| compound | space group | system | method | remark | Em (3D) [eV] |
|---|---|---|---|---|---|
| TaC | Fm3̄m | interstitial W diffusion | HSE06 on r2SCAN geometries | not checked against measurements; a hybrid on so coarse a k-mesh is unreliable in a metal | 0.52 |